Computed values

RPBE on r²SCAN+rVV10 geometries run on one Ag atom on free-standing pristine monolayer 1H-MoS2 (remark: the same calculation in r2SCAN+rVV10 missed its lab check) finished: binding energy at the global-minimum site with respect to the free atom, positive if bound = 0.16 eV, transition-state energy relative to the isolated atom, for passage through the sheet = 6.85 eV
r²SCAN+rVV10 run on one Mo atom on free-standing monolayer 1H-MoS2 with a vacancy of one Mo and three of its S neighbours (cut from the upper face) (remark: this method missed its lab check) finished: binding energy at the global-minimum site with respect to the free atom, positive if bound = 7.01 eV, ΔE at the most stable site vs. bulk Mo = -1.02 eV, energy of the lowest-energy site referenced to the adatom on the pristine sheet = -5.83 eV
PBEsol on rescaled r²SCAN geometries run on Cu (space group #225), Si_Cu–F_Cu defect pair, 108-site supercell, 3.97 Å apart, on lattice sites 3.57 Å apart, sharing no host neighbours (remark: the same calculation in r2SCAN missed its lab check on indium's pairs in Cu and Ag) finished: binding energy (positive for attraction) = 0.096 eV
r²SCAN+rVV10 run on Re adatom on suspended graphene with a double vacancy in which 4 of the edge carbons are substituted by O (remark: this method missed its lab check; a second code binds it more weakly; a lower state that displaces an atom of the sheet isn't counted) finished: binding energy at the global-minimum site with respect to the free atom, positive if bound = 2.75 eV
RPBE on r²SCAN+rVV10 geometries run on Ta adatom on a free-standing 1T-HfS2 monolayer with a nearest-neighbour S divacancy across the layer, one vacancy in the top and one in the bottom face (remark: the same calculation in r2SCAN+rVV10 missed its lab check) finished: binding energy at the global-minimum site with respect to the free atom, positive if bound = 5.26 eV, transition-state energy relative to the isolated atom, for passage through the sheet = -3.38 eV, energy of the lowest-energy site referenced to the adatom on the pristine sheet = -0.59 eV, transition-state energy for passing through the sheet, relative to an adatom on the pristine sheet = 1.30 eV
r2SCAN run on Al (space group Fm-3m), Ti-S pair (Ti on Al's site and S off-centre on a vacant Al site), 108-site supercell, 4.29 Å apart, on lattice sites 3.99 Å apart, sharing no host neighbours, S beside 3 Al (remark: this method missed its lab check on indium's pairs in Cu and Ag; may include binding to the vacancy beside S; the interaction reaches far, so further shells and periodic images may matter) finished: binding energy (positive for attraction) = 0.226 eV
r²SCAN+rVV10 run on Ni (single atom) / free-standing 1L h-BN with one V_N (remark: this method missed its lab check) finished: binding energy at the global-minimum site with respect to the free atom, positive if bound = 4.91 eV, transition-state energy relative to the isolated atom, for passage through the sheet = -2.25 eV, ΔE at the most stable site vs. bulk Ni = -0.06 eV, transition-state energy for passing through the sheet, relative to bulk Ni = 2.60 eV, energy of the lowest-energy site referenced to the adatom on the pristine sheet = -4.25 eV, transition-state energy for passing through the sheet, relative to an adatom on the pristine sheet = -1.59 eV
HSE06+rVV10 on r²SCAN+rVV10 geometries run on Al adatom on a free-standing 1T-SnS2 monolayer with a nearest-neighbour S divacancy across the layer, one vacancy in the top and one in the bottom face (remark: the same calculation in r2SCAN+rVV10 missed its lab check) finished: binding energy at the global-minimum site with respect to the free atom, positive if bound = 3.58 eV, transition-state energy relative to the isolated atom, for passage through the sheet = -1.88 eV, energy of the lowest-energy site referenced to the adatom on the pristine sheet = -0.14 eV, transition-state energy for passing through the sheet, relative to an adatom on the pristine sheet = 1.55 eV
HSE06+rVV10 on r²SCAN+rVV10 geometries run on one Pd adatom on free-standing monolayer 1H-MoS2 with one Mo replaced by Re (remark: the same calculation in r2SCAN+rVV10 missed its lab check) finished: binding energy at the global-minimum site with respect to the free atom, positive if bound = 2.17 eV, transition-state energy relative to the isolated atom, for passage through the sheet = 2.34 eV, energy of the lowest-energy site referenced to the adatom on the pristine sheet = -0.02 eV, transition-state energy for passing through the sheet, relative to an adatom on the pristine sheet = 4.49 eV
r²SCAN+rVV10 run on one Mn atom on free-standing graphene with a single C vacancy, at 6% biaxial tension (remark: this method missed its lab check) finished: binding energy at the global-minimum site with respect to the free atom, positive if bound = 6.77 eV, transition-state energy relative to the isolated atom, for passage through the sheet = -5.90 eV, ΔE at the most stable site vs. bulk Mn = -3.31 eV, transition-state energy for passing through the sheet, relative to bulk Mn = -2.45 eV, energy of the lowest-energy site referenced to the adatom on the pristine sheet = -5.88 eV, transition-state energy for passing through the sheet, relative to an adatom on the pristine sheet = -5.01 eV
rev-vdW-DF2 on r²SCAN+rVV10 geometries run on Fe adatom on a free-standing 1T-HfS2 monolayer with a nearest-neighbour S divacancy across the layer, one vacancy in the top and one in the bottom face (remark: the same calculation in r2SCAN+rVV10 missed its lab check) finished: binding energy at the global-minimum site with respect to the free atom, positive if bound = 4.31 eV, transition-state energy relative to the isolated atom, for passage through the sheet = -2.78 eV, energy of the lowest-energy site referenced to the adatom on the pristine sheet = -0.41 eV, transition-state energy for passing through the sheet, relative to an adatom on the pristine sheet = 1.13 eV
r²SCAN+rVV10 run on one Sb atom on free-standing pristine monolayer 1H-WS2 (remark: this method missed its lab check) finished: binding energy at the global-minimum site with respect to the free atom, positive if bound = 0.23 eV, transition-state energy relative to the isolated atom, for passage through the sheet = 7.81 eV, ΔE at the most stable site vs. bulk Sb = 2.56 eV, transition-state energy for passing through the sheet, relative to bulk Sb = 10.60 eV
rev-vdW-DF2 on r²SCAN+rVV10 geometries run on one Sn atom on a perfect GaSe monolayer without a substrate (remark: the same calculation in r2SCAN+rVV10 missed its lab check) finished: binding energy at the global-minimum site with respect to the free atom, positive if bound = 0.88 eV
r²SCAN+rVV10 on rev-vdW-DF2 geometries run on one Zn atom on free-standing monolayer 1H-TaS2 with one S vacancy in the upper face (remark: this method missed its lab check; noisy, as this method makes the sheet falsely magnetic) finished: binding energy at the global-minimum site with respect to the free atom, positive if bound = 1.27 eV, transition-state energy relative to the isolated atom, for passage through the sheet = 2.29 eV, energy of the lowest-energy site referenced to the adatom on the pristine sheet = -0.35 eV, transition-state energy for passing through the sheet, relative to an adatom on the pristine sheet = 3.21 eV
r²SCAN+rVV10 run on one K atom on free-standing monolayer h-BN with a single B vacancy whose 3 rim atoms are replaced by O (remark: this method missed its lab check) finished: binding energy at the global-minimum site with respect to the free atom, positive if bound = 0.49 eV, transition-state energy relative to the isolated atom, for passage through the sheet = 5.77 eV, ΔE at the most stable site vs. bulk K = 0.43 eV, transition-state energy for passing through the sheet, relative to bulk K = 6.69 eV, energy of the lowest-energy site referenced to the adatom on the pristine sheet = -0.30 eV, transition-state energy for passing through the sheet, relative to an adatom on the pristine sheet = 5.96 eV
RPBE on r²SCAN+rVV10 geometries run on one Na atom on a free-standing pristine HfSe2 monolayer with the octahedral 1T structure (remark: the same calculation in r2SCAN+rVV10 missed its lab check) finished: binding energy at the global-minimum site with respect to the free atom, positive if bound = 1.88 eV
RPBE on r²SCAN+rVV10 geometries run on single Ca atom on suspended single-layer 1H-MoSe2 with one V_Se in the top face (remark: the same calculation in r2SCAN+rVV10 missed its lab check) finished: binding energy at the global-minimum site with respect to the free atom, positive if bound = 2.85 eV, transition-state energy relative to the isolated atom, for passage through the sheet = 2.73 eV
RPBE on r²SCAN+rVV10 geometries run on single Sb atom on free-standing graphene with a C monovacancy whose 3 edge atoms are substituted by N (remark: the same calculation in r2SCAN+rVV10 missed its lab check) finished: binding energy at the global-minimum site with respect to the free atom, positive if bound = 1.64 eV, transition-state energy relative to the isolated atom, for passage through the sheet = 2.76 eV, energy of the lowest-energy site referenced to the adatom on the pristine sheet = -1.73 eV, transition-state energy for passing through the sheet, relative to an adatom on the pristine sheet = 2.67 eV
rev-vdW-DF2 run on single Ni adatom on a free-standing pristine 1H-TaS2 monolayer (remark: the same calculation in r2SCAN+rVV10 missed its lab check) finished: binding energy at the global-minimum site with respect to the free atom, positive if bound = 4.31 eV, transition-state energy relative to the isolated atom, for passage through the sheet = -1.65 eV, ΔE at the most stable site vs. bulk Ni = 0.57 eV, transition-state energy for passing through the sheet, relative to bulk Ni = 3.23 eV
HSE06+rVV10 on r²SCAN+rVV10 geometries run on one Li atom on free-standing pristine monolayer 1H-MoS2, at 4% biaxial tension (remark: the same calculation in r2SCAN+rVV10 missed its lab check) finished: binding energy at the global-minimum site with respect to the free atom, positive if bound = 2.63 eV, transition-state energy relative to the isolated atom, for passage through the sheet = 0.44 eV
rev-vdW-DF2 on r²SCAN+rVV10 geometries run on single Cu atom on freestanding pristine graphene (remark: the same calculation in r2SCAN+rVV10 missed its lab check) finished: binding energy at the global-minimum site with respect to the free atom, positive if bound = 0.38 eV, transition-state energy relative to the isolated atom, for passage through the sheet = 7.92 eV
rev-vdW-DF2 on r²SCAN+rVV10 geometries run on one Au atom on a free-standing h-BN monolayer with a four-atom vacancy (one B atom plus its three nearest neighbors removed) (remark: the same calculation in r2SCAN+rVV10 missed its lab check) finished: binding energy at the global-minimum site with respect to the free atom, positive if bound = 1.80 eV, transition-state energy relative to the isolated atom, for passage through the sheet = -1.61 eV, energy of the lowest-energy site referenced to the adatom on the pristine sheet = -1.43 eV, transition-state energy for passing through the sheet, relative to an adatom on the pristine sheet = -1.24 eV
r2SCAN run on Ru (space group #194), Ti_Ru-C_i pair, 96-site supercell, pair separation 4.52 Å, 1 common host neighbor, C coordinated by 6 Ru (remark: not checked against measurements; may not be converged with the k-mesh) finished: binding energy (positive for attraction) = 0.050 eV
r²SCAN+rVV10 run on Au single atom on defective free-standing 1H-MoS2 monolayer with a seven-atom vacancy (1 Mo + its 6 S neighbours) (remark: this method missed its lab check; the empty opening is metastable) finished: binding energy at the global-minimum site with respect to the free atom, positive if bound = 5.97 eV, ΔE at the most stable site vs. bulk Au = -2.16 eV, energy of the lowest-energy site referenced to the adatom on the pristine sheet = -4.93 eV